Computed values

Formula; System; Theory; Remark; Result
elementary step HCOOH* + * → COOH* + H* on Ru(0001); -; r2SCAN+rVV10//rev-vdW-DF2; the same calculation in rev-vdW-DF2 missed its lab check; "activation barrier relative to the adsorbed reactant 0.06 eV; apparent activation energy relative to the gas-phase reactant -0.96 eV"
elementary step CH4* → CH3* + H* on CH3-precovered Mo(110) (5.3 CH3/nm²); 1.12 nm² cell; r2SCAN+rVV10//rev-vdW-DF2; "the same calculation in rev-vdW-DF2 missed its lab check on clean surfaces' barriers; the barrier may be too high, as the path starts above the reactants' lowest state"; "activation barrier relative to the adsorbed reactant 1.12 eV; reverse activation energy relative to the separately adsorbed products 1.17 eV; apparent activation energy relative to the gas-phase reactant 0.96 eV; change in apparent activation energy relative to the clean surface, both measured from the gas phase 0.47 eV"